Computed values

compound; system; method; remark; result
V_O near the Al₂O₃/InP(001) interface (In-terminated InP); 0.7 Å into the amorphous Al2O3 from interface 2, the lower cation-terminated (001) face of InP against Al2O3, at a site bonded to 2 Al + 1 In, Fermi level at the VBM of InP, against O2 molecules; r2SCAN; "one site in one model; not checked against measurements"; "formation energy (charge +1) 5.24 eV; formation energy (charge 0) 5.05 eV"
Ti(N(CH3)2)Cl adsorbed on Si/Ti-terminated C54-TiSi2(131) (axes a < b < c); -; optB88-vdW//rev-vdW-DF2; the same calculation in rev-vdW-DF2 missed its lab check; formation energy (against Ti(s), CH4(g), NH3(g), HCl(g) and H2(g)) -2.94 eV
CH₃CH₂O(ads) on PF₃-precovered Rh(111) with a PF₃ areal density of 3.0 × 10^14 cm⁻²; slab cell with a surface area of 1.01 nm²; optB88-vdW//rev-vdW-DF2; the same calculation in rev-vdW-DF2 missed its lab check on clean surfaces; "formation energy (against CH4(g), H2O(g) and H2(g)) 0.97 eV; change in adsorption energy from the clean surface (positive if weaker) -0.13 eV"
CH₃CNC(CH)CH₂ on the Al/Cu-terminated (101) facet of the θ phase of CuAl₂; -; optB88-vdW//rev-vdW-DF2; the same calculation in rev-vdW-DF2 missed its lab check; formation energy (against CH4(g), NH3(g) and H2(g)) 5.99 eV
H_i near the o-HfO₂(100)/a-SiO₂ interface; 4.0 Å into the orthorhombic HfO2 from interface 2, bonded to 1 O at charge +1, bonded to 3 Hf at charge -2, Fermi level at the VBM of orthorhombic HfO2, against H2 molecules; HSE06; "one site in one model; not checked against measurements"; "formation energy (charge +1) -2.72 eV; formation energy (charge -1) 4.85 eV"
CHC(C)CH(O)CC on Ir(100); -; optB88-vdW//rev-vdW-DF2; the same calculation in rev-vdW-DF2 missed its lab check; formation energy (against CH4(g), H2O(g) and H2(g)) 8.34 eV
O_i near the o-Hf₀.₅Zr₀.₅O₂(100)/a-SiO₂ interface; 4.8 Å into the amorphous SiO2 from interface 1, bonded to 2 Si at charge 0, bonded to 2 Si at charge -2, Fermi level at the VBM of orthorhombic Hf0.5Zr0.5O2, against O2 molecules; HSE06; "one site in one model; the defect moves or rebonds away from this site; its depth differs with its charge; not checked against measurements"; "formation energy (charge -1) 5.19 eV; formation energy (charge -2) 8.27 eV"
CH2OH adsorbed on Ru(10-15) precovered with 2.4 Me-amd per nm²; 1.69 nm² cell, Me-amd: N,N'-dimethylacetamidinate; rev-vdW-DF2; this method missed its lab check on clean surfaces; formation energy (against CH4(g), H2O(g) and H2(g)) 0.86 eV